Relaxed structures from a DFT study of an ordered monolayer of the thiol C8H18S (R-SH → RS* + H*, R = octyl, H* on a surface anion) on bare rutile GeO2(110)

They can include metastable forms, forms that only their symmetry keeps from distorting, and reference structures, such as a clean host or a free molecule. Many lattices were held, and may come from another functional. Learned potentials proposed many of the starting structures, and made any amorphous part.

A slab (24 C, 32 Ge, 54 H, 64 O and 3 S atoms), relaxed in rev-vdW-DF2 with the first 48 atoms held:
177
Lattice="4.6508 3.3609 0 -7.286 10.0826 0 0 0 42" pbc="T T F"
O 0.502 4.201 1
O 2.828 5.882 1
O -3.141 9.242 1
O -0.815 10.923 1
Ge -0.66 3.361 2.066
Ge 1.665 5.041 2.066
Ge -4.303 8.402 2.066
Ge -1.978 10.083 2.066
O 0.484 1.776 2.162
O 2.809 3.457 2.162
O -1.805 4.944 2.163
O 0.52 6.625 2.163
O -3.159 6.818 2.162
O -0.833 8.498 2.162
O -5.448 9.986 2.163
O -3.123 11.666 2.163
Ge 2.324 1.68 2.459
Ge 4.649 3.361 2.459
Ge -1.319 6.722 2.459
Ge 1.006 8.402 2.459
O 0.502 4.2 3.44
O 2.827 5.881 3.44
O -3.141 9.242 3.44
O -0.816 10.922 3.44
O 2.323 1.68 4.256
O 4.649 3.361 4.256
O -1.32 6.722 4.256
O 1.006 8.402 4.256
Ge 0.502 4.2 5.282
Ge 2.827 5.881 5.282
Ge -3.141 9.242 5.282
Ge -0.816 10.922 5.282
O 0.053 2.372 5.391
O 2.378 4.053 5.391
O -1.375 4.349 5.39
O 0.95 6.029 5.39
O -3.59 7.413 5.391
O -1.264 9.094 5.391
O -5.018 9.39 5.39
O -2.693 11.07 5.39
Ge 1.161 0.84 5.512
Ge 3.486 2.52 5.512
Ge -2.482 5.881 5.512
Ge -0.157 7.562 5.512
O 2.323 1.68 6.677
O 4.649 3.36 6.677
O -1.32 6.721 6.677
O 1.006 8.402 6.677
O 0.511 4.188 7.296
O 2.829 5.879 7.276
O -3.141 9.243 7.279
O -0.808 10.912 7.296
Ge -0.684 3.341 8.499
Ge 1.691 5.056 8.499
Ge -4.278 8.417 8.499
Ge -2 10.063 8.501
O 0.454 1.811 8.596
O 2.787 3.496 8.595
O -1.768 4.905 8.567
O 0.545 6.576 8.568
O -3.184 6.859 8.591
Ge 1.012 8.393 8.627
O -0.865 8.535 8.591
O -5.422 9.939 8.572
O -3.085 11.627 8.573
Ge -4.956 11.755 8.633
Ge -1.319 6.72 8.658
Ge -2.635 13.442 8.659
O 0.503 4.2 9.699
O -5.472 7.573 9.702
O 2.823 5.886 9.792
O -3.149 9.253 9.797
O 1.033 8.362 10.502
O -4.933 11.723 10.515
O -1.311 6.703 10.583
O -7.27 10.062 10.595
Ge 0.518 4.176 11.475
Ge -5.447 7.545 11.478
O -1.234 9.125 11.74
O 0.082 2.406 11.791
O 2.338 4.036 11.776
O -1.295 4.348 11.811
Ge -2.505 5.829 11.821
O 0.924 5.951 11.83
O -3.631 7.393 11.773
Ge -0.119 7.566 11.809
Ge -6.078 10.927 11.83
Ge -3.818 12.566 11.825
O -5.037 9.313 11.858
O -2.604 11.072 11.863
Ge 2.823 5.885 11.966
Ge -3.129 9.241 11.952
O 1.032 8.341 12.985
O -4.926 11.718 12.995
O 4.635 3.381 13.08
O -1.338 6.729 13.063
H -1.876 7.394 13.639
H -0.503 0.706 13.663
S -1.59 2.421 14.243
S -3.032 8.958 14.238
H -0.697 9.662 14.185
H 0.643 5.815 14.31
H 1.291 4.162 14.618
C 1.412 5.237 14.841
C -1.568 9.909 14.815
H -1.802 10.985 14.755
H -4.568 12.012 14.992
S -4 12.407 16.164
C 1.302 5.474 16.345
H -3.809 6.555 16.33
H -1.124 8.409 16.32
C -1.289 9.503 16.263
H -0.867 5.322 16.42
H -0.014 3.786 16.609
H 1.335 6.56 16.552
H -4.841 7.962 16.618
H -4.63 10.129 16.597
C -4.734 6.885 16.843
C 0.016 4.853 16.899
H 2.17 5.017 16.856
H -2.18 9.72 16.878
H 0.502 1.268 17.016
C -4.646 11.049 17.204
C 1.26 1.194 17.817
H -3.9 10.923 18.008
H -6.417 9.187 18.207
H 1.252 2.158 18.358
C -0.092 4.958 18.42
C -4.597 6.703 18.354
H -1.284 3.168 18.625
H -2.231 4.658 18.563
H -2.48 7.128 18.551
H -3.519 8.557 18.609
H 0.182 8.989 18.596
H -0.128 6.023 18.726
H 3.406 3.651 18.828
C -6.376 10.135 18.777
H -0.891 10.373 18.842
H 0.831 4.546 18.874
C -1.304 4.216 18.982
C -3.441 7.507 18.951
C 4.25 3.596 19.543
H -5.55 10.016 19.507
H -3.251 11.578 20.016
H -0.387 1.207 20.075
C -1.383 4.225 20.509
C -3.399 7.485 20.48
C -3.28 12.551 20.547
H 1.846 2.627 20.59
H 1.122 7.361 20.619
H -1.273 7.846 20.611
H 2.008 5.837 20.664
H -2.26 9.306 20.73
H -3.374 6.437 20.835
H -0.477 3.744 20.928
H -1.364 5.27 20.877
H -4.339 7.917 20.879
C 2.022 6.876 21.043
C -2.204 8.249 21.054
C 2.686 2.578 21.31
H -2.442 12.52 21.27
H -4.805 10.546 21.706
H 2.661 3.531 21.874
H 0.279 1.569 22.34
C -4.833 11.495 22.275
C 1.928 6.867 22.568
C -2.118 8.18 22.577
H 1.021 6.345 22.914
H -2.026 7.136 22.92
C 1.133 1.52 23.036
H -1.851 3.002 23.017
H -2.755 4.533 22.971
H -3.021 8.606 23.047
H -1.247 8.735 22.96
H -3.991 11.444 22.991
H 1.108 2.433 23.654
H -6.314 10.741 23.702

A slab (24 C, 32 Ge, 54 H, 64 O and 3 S atoms), relaxed in rev-vdW-DF2 with the first 48 atoms held:
177
Lattice="-9.6114 8.4022 0 -4.6508 -3.3609 0 0 0 42" pbc="T T F"
O -6.474 -0.84 1
O -4.149 0.84 1
O -10.117 4.201 1
O -7.792 5.882 1
Ge -5.311 0 2.066
Ge -2.986 1.681 2.066
Ge -11.28 3.361 2.066
Ge -8.954 5.041 2.066
O -4.167 -1.585 2.162
O -1.841 0.096 2.162
O -6.456 1.584 2.163
O -10.135 1.776 2.162
O -4.131 3.264 2.163
O -7.81 3.457 2.162
O -12.424 4.944 2.163
O -10.099 6.625 2.163
Ge -2.327 -1.681 2.459
Ge -0.002 0 2.459
Ge -8.296 1.68 2.459
Ge -5.97 3.361 2.459
O -6.474 -0.841 3.44
O -4.149 0.84 3.44
O -10.117 4.2 3.44
O -7.792 5.881 3.44
O -2.328 -1.681 4.256
O -0.002 0 4.256
O -8.296 1.68 4.256
O -5.971 3.361 4.256
Ge -6.475 -0.841 5.282
Ge -4.149 0.84 5.282
Ge -10.118 4.201 5.282
Ge -7.792 5.881 5.282
O -4.598 -0.989 5.391
O -2.272 0.692 5.391
O -6.026 0.988 5.39
O -10.566 2.372 5.391
O -3.701 2.668 5.39
O -8.241 4.053 5.391
O -11.995 4.349 5.39
O -9.669 6.029 5.39
Ge -3.49 -2.521 5.512
Ge -1.165 -0.841 5.512
Ge -7.133 2.52 5.512
Ge -4.808 4.201 5.512
O -2.328 -1.681 6.677
O -0.002 -0.001 6.677
O -8.296 1.68 6.677
O -5.971 3.36 6.677
O -6.473 -0.844 7.274
O -4.137 0.823 7.296
O -10.115 4.196 7.3
O -7.787 5.873 7.278
Ge -5.335 -0.021 8.498
Ge -2.959 1.695 8.499
Ge -11.303 3.339 8.5
Ge -8.929 5.054 8.501
O -4.199 -1.554 8.598
O -1.862 0.134 8.599
O -6.417 1.545 8.564
Ge -8.288 1.669 8.629
O -10.164 1.813 8.593
O -4.106 3.215 8.566
O -7.836 3.496 8.592
O -12.399 4.894 8.573
O -10.063 6.583 8.574
Ge -11.936 6.714 8.622
Ge -5.97 3.359 8.657
Ge -9.61 8.394 8.673
O -4.151 0.84 9.698
O -10.13 4.215 9.706
O -6.48 -0.832 9.787
O -7.796 5.883 9.795
O -8.26 1.637 10.503
O -11.921 6.685 10.508
O -5.957 3.347 10.586
O -9.591 8.364 10.608
Ge -4.131 0.814 11.474
Ge -10.117 4.191 11.485
O -8.289 4.023 11.747
O -4.578 -0.959 11.78
O -2.311 0.678 11.761
Ge -9.406 0.851 11.812
O -5.939 0.991 11.829
O -10.529 2.41 11.763
Ge -7.147 2.475 11.823
O -3.721 2.593 11.822
O -11.941 4.326 11.843
Ge -13.056 5.889 11.832
O -9.675 5.964 11.846
Ge -10.813 7.518 11.825
Ge -7.783 5.85 11.929
Ge -6.479 -0.837 11.972
O -2.334 -1.68 13.008
O -8.254 1.625 12.989
O -5.973 3.385 13.064
O -9.617 8.387 13.073
H -6.44 4.102 13.64
H -5.144 -2.706 13.673
S -6.252 -0.981 14.248
H -4.018 2.331 14.206
S -7.556 5.7 14.223
H -8.918 3.676 14.324
H -9.904 5.175 14.553
H -3.33 0.732 14.686
C -3.259 1.825 14.819
C -8.96 4.666 14.809
H -11.656 6.852 14.984
H -5.631 2.087 16.147
H -4.25 -1.803 16.307
S -1.88 -1.277 16.308
C -3.466 2.197 16.285
C -8.839 4.532 16.327
H -8.058 -0.065 16.394
H -10.924 3.992 16.447
H -9.827 2.619 16.641
H -7.856 4.097 16.591
H -4.857 0.586 16.662
H -12.882 5.171 16.735
C -4.82 1.685 16.787
H -8.881 5.541 16.773
C -3.384 -2.146 16.898
H -2.658 1.76 16.899
C -9.971 3.683 16.913
H -7.243 1.797 18.152
C -5.093 2.039 18.249
H -5.704 -2.306 18.337
C -3.592 -1.838 18.378
H -5.113 3.14 18.369
C -10.094 3.835 18.429
H -3.702 -0.744 18.508
H -12.2 3.366 18.455
H -6.372 0.34 18.644
H -10.199 4.913 18.664
C -6.398 1.44 18.775
H -6.51 5.352 18.845
H -4.251 1.682 18.876
H -9.158 3.506 18.923
H -12.301 6.276 18.95
H -9.646 8.119 18.869
C -4.818 -2.548 18.954
C -11.287 3.08 19.014
H -8.815 1.442 20.144
C -6.678 1.765 20.242
H -2.552 0.712 20.308
C -5.099 -2.172 20.409
H -6.736 2.865 20.373
H -5.224 -1.074 20.482
C -11.516 3.344 20.502
H -8.989 6.313 20.461
H -7.893 0.023 20.643
H -11.612 4.436 20.667
C -7.961 1.12 20.77
H -1.55 -0.598 20.946
H -5.822 1.433 20.863
H -8.008 4.912 20.895
H -4.219 -2.419 21.035
C -1.69 0.501 20.974
H -10.626 3.028 21.08
C -8.107 6.003 21.053
H -4.139 0.442 22.209
C -8.244 1.453 22.234
H -6.826 -1.326 22.417
C -2.045 0.936 22.396
H -8.349 2.542 22.38
C -8.357 6.288 22.533
H -9.173 0.976 22.587
H -8.483 7.37 22.711
C -3.315 0.268 22.927
H -7.423 1.111 22.886
H -9.265 5.782 22.898
H -3.165 -0.828 22.953
H -1.199 0.716 23.075
H -7.51 5.948 23.152
C -3.73 0.767 24.309
H -3.93 1.851 24.293
H -4.642 0.263 24.665
H -2.936 0.587 25.053

A slab (24 C, 32 Ge, 54 H, 64 O and 3 S atoms), relaxed in rev-vdW-DF2 with the first 48 atoms held:
177
Lattice="1.0078 8.4022 0 -8.2938 1.6804 0 0 0 42" pbc="T T F"
O -4.149 0.84 1
O -1.823 2.521 1
O 0.502 4.201 1
O -5.466 7.562 1
Ge -2.986 1.681 2.066
Ge -0.66 3.361 2.066
Ge -6.629 6.722 2.066
Ge -4.303 8.402 2.066
O -6.456 1.584 2.163
O -4.131 3.264 2.163
O -7.81 3.457 2.162
O -1.805 4.944 2.163
O -5.484 5.137 2.162
O 0.52 6.625 2.163
O -3.159 6.818 2.162
O -0.833 8.498 2.162
Ge -0.002 0 2.459
Ge -5.97 3.361 2.459
Ge -3.645 5.041 2.459
Ge -1.319 6.722 2.459
O -1.823 2.52 3.44
O 0.502 4.2 3.44
O -5.466 7.561 3.44
O -3.141 9.242 3.44
O -0.002 0 4.256
O -5.971 3.361 4.256
O -3.645 5.041 4.256
O -1.32 6.722 4.256
Ge -1.824 2.52 5.282
Ge 0.501 4.2 5.282
Ge -5.467 7.561 5.282
Ge -3.141 9.242 5.282
O -2.272 0.692 5.391
O 0.053 2.372 5.391
O -3.701 2.668 5.39
O -1.375 4.349 5.39
O -5.915 5.733 5.391
O -3.59 7.413 5.391
O -7.344 7.71 5.39
O -5.018 9.39 5.39
Ge -7.133 2.52 5.512
Ge -4.808 4.201 5.512
Ge -2.482 5.881 5.512
Ge -0.157 7.562 5.512
O -5.971 3.36 6.677
O -3.645 5.041 6.677
O -1.32 6.721 6.677
O 1.006 8.402 6.677
O -5.469 7.563 7.223
O -4.162 0.851 7.306
O -1.835 2.534 7.304
O 0.502 4.204 7.307
Ge -2.974 1.691 8.514
Ge -0.68 3.354 8.514
Ge -6.594 6.76 8.484
Ge -4.349 8.374 8.486
O -6.435 1.56 8.591
O -4.103 3.224 8.636
Ge -5.98 3.363 8.624
O -7.848 3.508 8.589
O -1.776 4.902 8.614
O -5.512 5.166 8.589
O 0.536 6.593 8.57
Ge -1.322 6.732 8.642
O -3.184 6.855 8.564
O -0.873 8.554 8.568
Ge -0.012 0.002 8.663
Ge -3.646 5.051 8.655
O -7.762 5.887 9.718
O -5.471 7.563 9.707
O -3.161 9.222 9.717
O -1.818 2.512 9.829
O -1.321 6.772 10.542
O -6.021 3.37 10.585
O -3.65 5.094 10.58
O 0.963 8.41 10.551
Ge -7.774 5.918 11.489
Ge -3.19 9.231 11.49
O -1.319 4.382 11.743
Ge -7.205 2.49 11.82
O -3.781 2.645 11.751
Ge -4.814 4.215 11.754
Ge -2.434 5.948 11.843
O -2.385 0.724 11.859
Ge -1.846 2.542 11.886
O 0.088 2.464 11.883
O -5.95 5.731 11.949
O -3.632 7.461 11.89
Ge -0.192 7.577 11.925
O -7.315 7.66 11.899
O -4.989 9.389 11.911
Ge -5.479 7.575 12.35
O -0.029 0.037 13.019
O -3.643 5.024 13.043
O -5.94 3.317 13.097
O -1.329 6.72 13.056
H -3.093 4.349 13.618
H -6.407 3.935 13.699
H -4.199 2.016 14.196
S -1.92 2.862 14.19
H -6.732 5.582 14.514
S -5.349 7.587 14.563
H -3.014 0.785 14.769
C -3.309 1.845 14.822
H 0.578 5.37 14.792
H 0.336 8.032 14.938
C -6.775 6.541 15.06
H -2.072 7.458 16.03
H -5.727 1.826 16.274
C -3.597 2.272 16.263
H -3.756 3.368 16.298
H -0.998 6.066 16.269
S 0.25 8.157 16.286
H -7.665 4.341 16.633
C -6.686 6.288 16.567
C -1.204 7.094 16.604
H -0.478 4.028 16.703
H -3.693 8.869 16.73
H -5.694 5.861 16.809
C -4.82 1.56 16.85
H -2.706 2.057 16.879
C -7.792 5.351 17.07
H -6.752 7.262 17.086
H -3.597 6.694 17.984
C -1.48 7.136 18.102
H -2.577 5.266 18.227
C -5.031 1.876 18.332
H -1.62 8.188 18.416
H -6.132 9.808 18.414
H -5.179 2.967 18.463
C -2.704 6.325 18.526
C -7.837 5.254 18.598
H -0.59 6.769 18.649
H -0.687 1.738 18.746
H -1.669 3.206 18.676
H -5.074 8.439 18.763
H -4.107 1.625 18.888
C -5.204 9.524 18.944
H 0.423 4.598 19.023
H -6.9 4.799 18.972
C -0.745 2.78 19.115
H -5.08 6.088 19.967
C -2.946 6.412 20.033
H -4.135 4.612 20.212
H -3.02 7.479 20.324
C -6.383 1.363 20.443
C -4.2 5.679 20.501
H 0.786 7.753 20.523
H -6.467 2.451 20.633
C -0.879 2.784 20.639
H -2.061 6.012 20.568
H -3.023 2.543 20.655
H -2.129 1.026 20.804
H -6.542 7.978 20.795
H -0.882 3.832 21.002
C -6.598 9.058 21.03
H -4.465 9.433 20.981
C -2.142 2.082 21.138
H 0.011 2.308 21.093
H -6.571 5.507 21.931
C -4.433 5.785 22.008
H -5.654 4.014 22.17
H -4.481 6.853 22.296
C -5.706 5.077 22.471
H -3.561 5.363 22.545
C -6.735 9.25 22.54
C -2.311 2.141 22.656
H -7.809 1.918 22.798
H 0.658 7.073 22.935
H -3.233 1.634 22.981
H -2.363 3.186 23.005
H -5.862 8.837 23.073
H -1.465 1.66 23.172
C -5.943 5.172 23.977
H -6.867 4.652 24.275
H -6.032 6.223 24.299
H -5.109 4.721 24.538

A slab (16 C, 24 Ge, 36 H, 48 O and 2 S atoms), relaxed in rev-vdW-DF2 with the first 36 atoms held:
126
Lattice="-8.2938 1.6804 0 1.3176 -6.7217 0 0 0 42" pbc="T T F"
O -0.506 -4.201 1
O -6.474 -0.84 1
O -4.149 0.84 1
Ge -1.668 -5.041 2.066
Ge 0.657 -3.361 2.066
Ge -5.311 0 2.066
O -5.138 -5.138 2.163
O -2.813 -3.458 2.163
O -6.492 -3.265 2.162
O -0.488 -1.777 2.163
O -4.167 -1.585 2.162
O -1.841 0.096 2.162
Ge -4.652 -3.361 2.459
Ge -2.327 -1.681 2.459
Ge -0.002 0 2.459
O -0.506 -4.202 3.44
O -6.474 -0.841 3.44
O -4.149 0.84 3.44
O -4.653 -3.361 4.256
O -2.328 -1.681 4.256
O -0.002 0 4.256
Ge -0.506 -4.202 5.282
Ge -6.475 -0.841 5.282
Ge -4.149 0.84 5.282
O -0.955 -6.03 5.391
O -2.383 -4.053 5.39
O -6.923 -2.669 5.391
O -0.058 -2.373 5.39
O -4.598 -0.989 5.391
O -6.026 0.988 5.39
Ge -5.816 -4.201 5.512
Ge -3.49 -2.521 5.512
Ge -1.165 -0.841 5.512
O -4.653 -3.361 6.677
O -2.328 -1.681 6.677
O -0.002 -0.001 6.677
O -0.514 -4.193 7.273
O -6.459 -0.81 7.315
O -4.181 0.832 7.303
Ge -1.704 -5.061 8.476
Ge -7.619 -1.655 8.468
O -1.872 0.144 8.545
Ge 1.309 -6.719 8.627
O -5.116 -5.165 8.624
O -2.792 -3.496 8.586
Ge -4.656 -3.35 8.643
O -6.525 -3.217 8.58
O -0.461 -1.813 8.578
Ge -2.337 -1.67 8.618
O -4.206 -1.542 8.565
Ge -5.309 0.008 8.611
O -0.502 -4.21 9.666
O -2.807 -5.877 9.813
O -6.49 -0.858 9.82
O -2.366 -1.631 10.488
O -0.038 0.005 10.539
O -4.673 -3.294 10.571
Ge -0.531 -4.187 11.444
Ge -5.835 -4.195 11.734
O -2.353 -4.021 11.736
O -0.118 -2.415 11.68
O -6.028 1.023 11.727
O -0.923 -5.954 11.759
O -6.992 -2.681 11.81
Ge -3.464 -2.455 11.806
O -4.634 -0.958 11.832
Ge -6.515 -0.823 11.82
Ge -1.227 -0.845 11.791
Ge -2.821 -5.867 11.922
O -4.687 -3.34 13.048
O -2.341 -1.639 12.983
O -0.01 -0.006 13.023
H -7.795 0.939 13.575
H -4.235 -3.993 13.672
H 0.267 -4.325 14.028
S -6.742 -0.578 14.134
S -2.653 -5.405 14.209
H -4.032 -1.064 14.565
C 0.283 -3.452 14.7
H -0.704 -2.967 14.67
C -3.912 -0.204 15.235
H -1.752 -0.323 15.403
H -6.725 -4.096 15.476
H -5.573 -2.772 15.695
H -4.791 -0.167 15.896
C 0.655 -3.93 16.104
C -6.475 -3.24 16.131
H -2.595 -2.512 16.123
C -2.641 -0.349 16.058
H -0.239 -4.406 16.543
H -7.407 -1.379 16.745
C -2.695 -1.67 16.837
H -2.552 0.494 16.769
H -6.778 1.039 16.869
H -4.176 -4.497 17.12
H -3.696 -1.78 17.297
C -5.126 -4.873 17.549
C -6.17 -3.758 17.536
H -0.629 -1.696 17.482
C -1.636 -1.792 17.931
H -7.105 -4.135 17.996
H -1.791 -3.947 17.976
H -5.83 -2.924 18.181
H -5.551 -0.66 18.223
H -4.228 0.473 18.513
H -1.736 -0.946 18.639
C -1.739 -3.11 18.7
C -4.873 -5.454 18.939
C -5.189 0.113 18.927
H 0.372 -3.315 19.118
H -2.7 -3.135 19.251
H -7.149 0.918 19.37
H -0.79 -5.511 19.607
H -4.509 -4.656 19.616
C -0.586 -3.365 19.67
H -4.228 -1.34 20.252
C -4.958 -0.514 20.3
C -0.69 -4.719 20.373
H -0.547 -2.555 20.425
H -6.854 -3.373 20.7
H -5.896 -0.919 20.713
H -1.625 -4.749 20.962
H -4.573 0.229 21.016
C 0.501 -5.033 21.277
H 0.388 -6.012 21.767
H 0.612 -4.274 22.068

A slab (16 C, 24 Ge, 36 H, 48 O and 2 S atoms), relaxed in rev-vdW-DF2 with the first 36 atoms held:
126
Lattice="6.9763 5.0413 0 -3.643 5.0413 0 0 0 42" pbc="T T F"
O 0.502 4.201 1
O 2.828 5.882 1
O 5.153 7.562 1
Ge -0.66 3.361 2.066
Ge 1.665 5.041 2.066
Ge 3.99 6.722 2.066
O 0.484 1.776 2.162
O 2.809 3.457 2.162
O -1.805 4.944 2.163
O 5.135 5.137 2.162
O 0.52 6.625 2.163
O 2.846 8.305 2.163
Ge 2.324 1.68 2.459
Ge 4.649 3.361 2.459
Ge 6.975 5.041 2.459
O 0.502 4.2 3.44
O 2.827 5.881 3.44
O 5.153 7.561 3.44
O 2.323 1.68 4.256
O 4.649 3.361 4.256
O 6.974 5.041 4.256
Ge 0.502 4.2 5.282
Ge 2.827 5.881 5.282
Ge 5.152 7.561 5.282
O 0.053 2.372 5.391
O 2.378 4.053 5.391
O -1.375 4.349 5.39
O 4.704 5.733 5.391
O 0.95 6.029 5.39
O 3.276 7.71 5.39
Ge 1.161 0.84 5.512
Ge 3.486 2.52 5.512
Ge 5.811 4.201 5.512
O 2.323 1.68 6.677
O 4.649 3.36 6.677
O 6.974 5.041 6.677
O 0.535 4.21 7.313
O 2.808 5.853 7.306
O 5.158 7.551 7.273
Ge -0.633 3.374 8.471
O -1.768 4.9 8.545
Ge 3.961 6.697 8.475
O 2.873 8.256 8.544
O 0.46 1.817 8.577
O 2.787 3.486 8.627
Ge 1.67 5.038 8.607
O 5.103 5.172 8.581
O 0.549 6.584 8.597
Ge -1.317 6.71 8.639
Ge 1.013 8.396 8.642
Ge 3.336 10.075 8.612
O 5.143 7.572 9.667
O 0.479 4.197 9.818
O 2.836 5.9 9.812
O -3.614 5 10.481
O -1.318 6.655 10.556
O 1.06 8.379 10.562
Ge 5.156 7.543 11.449
O 0.001 2.322 11.678
O 2.403 4.041 11.709
O 4.74 5.762 11.714
Ge -0.153 7.54 11.726
O 3.335 7.711 11.746
Ge 0.508 4.154 11.83
O -1.383 4.274 11.796
Ge -2.52 5.816 11.811
O 0.959 6.016 11.84
Ge 2.234 9.266 11.798
Ge 2.842 5.888 11.875
O -1.315 6.698 13.026
O 1.01 8.393 13.027
O 3.329 10.073 13.001
H 1.793 2.357 13.593
H 4.179 4.003 13.643
H -1.726 3.454 14.093
S 0.673 3.865 14.137
S 3.343 5.894 14.172
H -0.797 1.969 14.504
H 1.048 6.507 14.603
C -0.88 3.053 14.675
C 1.948 6.452 15.228
H 2.466 8.558 15.18
H -0.976 5.539 15.883
C 2.218 7.778 15.923
H -2.622 4.899 15.962
H 1.775 5.649 15.964
H 3.758 3.251 16.1
C -1.083 3.389 16.152
C -1.613 4.8 16.407
H -1.785 2.649 16.577
H 3.097 7.684 16.585
H -0.131 3.247 16.695
H 5.011 5.284 16.787
C 1.003 8.196 16.757
C 4.858 4.464 17.516
H 0.762 7.389 17.478
H 1.802 2.225 17.701
H 0.261 1.369 17.856
H 2.76 4.868 17.857
C -1.657 5.12 17.901
H 5.793 4.397 18.106
C 1.298 1.397 18.238
H -0.625 5.127 18.302
H -2.178 4.3 18.434
C 3.696 4.809 18.448
H 4.086 6.937 18.506
H 3.548 3.978 19.166
C 3.89 6.113 19.221
H 1.022 3.835 19.528
H 1.785 6.54 19.47
C 1.269 1.703 19.736
H -0.493 2.941 19.661
H 4.799 6.037 19.849
H 2.307 1.752 20.124
C 0.534 3.001 20.064
C 2.695 6.488 20.099
H 3.033 8.643 20.119
H 0.786 0.862 20.272
H 2.512 5.68 20.831
C 2.887 7.815 20.833
H 3.775 7.783 21.486
H 2.017 8.064 21.46
C 0.477 3.312 21.558
H -0.049 4.26 21.754
H 1.49 3.395 21.986
H -0.05 2.516 22.109

A slab (16 C, 24 Ge, 36 H, 48 O and 2 S atoms), relaxed in rev-vdW-DF2 with the first 36 atoms held:
126
Lattice="-8.2938 1.6804 0 1.3176 -6.7217 0 0 0 42" pbc="T T F"
O -0.506 -4.201 1
O -6.474 -0.84 1
O -4.149 0.84 1
Ge -1.668 -5.041 2.066
Ge 0.657 -3.361 2.066
Ge -5.311 0 2.066
O -5.138 -5.138 2.163
O -2.813 -3.458 2.163
O -6.492 -3.265 2.162
O -0.488 -1.777 2.163
O -4.167 -1.585 2.162
O -1.841 0.096 2.162
Ge -4.652 -3.361 2.459
Ge -2.327 -1.681 2.459
Ge -0.002 0 2.459
O -0.506 -4.202 3.44
O -6.474 -0.841 3.44
O -4.149 0.84 3.44
O -4.653 -3.361 4.256
O -2.328 -1.681 4.256
O -0.002 0 4.256
Ge -0.506 -4.202 5.282
Ge -6.475 -0.841 5.282
Ge -4.149 0.84 5.282
O -0.955 -6.03 5.391
O -2.383 -4.053 5.39
O -6.923 -2.669 5.391
O -0.058 -2.373 5.39
O -4.598 -0.989 5.391
O -6.026 0.988 5.39
Ge -5.816 -4.201 5.512
Ge -3.49 -2.521 5.512
Ge -1.165 -0.841 5.512
O -4.653 -3.361 6.677
O -2.328 -1.681 6.677
O -0.002 -0.001 6.677
O -2.842 -5.867 7.276
O -0.493 -4.167 7.314
O -6.511 -0.845 7.306
Ge -1.649 -5.012 8.474
O -4.198 -1.532 8.535
Ge -5.349 -0.016 8.477
Ge 1.31 -6.708 8.641
O -5.119 -5.173 8.592
O -2.788 -3.49 8.583
Ge 0.657 -3.353 8.617
Ge -4.665 -3.345 8.612
O -6.534 -3.221 8.559
O -0.468 -1.801 8.633
Ge -2.337 -1.674 8.624
O -1.875 0.144 8.575
O -4.141 0.826 9.671
O -0.519 -4.22 9.823
O -6.447 -0.839 9.817
O -4.699 -3.289 10.478
O -2.38 -1.658 10.541
O 1.285 -6.644 10.57
Ge -2.86 -5.86 11.448
O -2.436 -4.086 11.68
O -0.076 -2.331 11.718
Ge -1.194 -0.826 11.735
O -6.008 1.032 11.694
O -1.028 -6.037 11.811
Ge -5.795 -4.126 11.788
O -6.961 -2.624 11.847
Ge -3.552 -2.52 11.783
O -4.573 -0.899 11.817
Ge -0.546 -4.18 11.856
Ge -6.479 -0.8 11.924
O 1.262 -6.678 13.04
O -4.653 -3.342 12.957
O -2.331 -1.692 13.033
H -1.816 -2.411 13.588
H -7.948 1.096 13.709
H -2.179 -5.981 13.953
S -0.789 -3.994 14.195
S -6.428 -0.354 14.219
H -3.156 -4.538 14.382
C -2.222 -5.082 14.59
H -6.381 -2.738 14.553
H -4.811 -1.973 14.868
C -5.892 -1.894 15.054
H -2.518 -0.694 15.552
C -2.153 -5.548 16.044
H -0.072 -6.166 16.095
C -2.39 0.122 16.291
H -4.461 0.748 16.292
H -5.763 -4.1 16.435
C -6.163 -1.978 16.551
H -2.013 -4.681 16.717
H -7.249 -2.042 16.743
H -4.354 -3.118 16.839
C -5.436 -3.237 17.051
H -1.547 -2.357 17.129
H -5.788 -1.084 17.083
H -0.386 -1.176 17.742
C -2.433 -0.47 17.698
C -1.404 -1.58 17.908
H -3.447 -0.872 17.895
H -6.389 1.053 18.225
H -2.274 0.328 18.449
C -5.605 -3.598 18.526
H -3.708 -4.624 18.631
H -0.61 -4.108 18.695
H -6.672 -3.79 18.751
C -4.768 -4.828 18.881
H -5.301 -2.745 19.163
H 0.556 -2.945 19.325
C -1.479 -2.226 19.291
C -0.461 -3.348 19.485
H -2.501 -2.623 19.456
H -5.639 -0.609 19.951
H -1.327 -1.451 20.069
C -4.854 -5.277 20.338
H -4.264 0.428 20.33
C -5.311 0.211 20.616
H -7.225 1.227 20.602
C -0.542 -4.012 20.859
H 0.203 -4.816 20.968
H -1.539 -4.452 21.028
H -4.538 -4.447 21.002
H -0.364 -3.279 21.663
C -5.361 -0.257 22.069
H -4.75 -1.16 22.225
H -6.393 -0.495 22.374
H -4.985 0.523 22.75
